Computed values

DFT (r2SCAN) gives Fe₂Se₃ (C2/c) a largest atomic moment of 3.24 μB, a magnetisation of 0.00 T and a lead of parallel spins over the best other order of -365 meV per magnetic atom.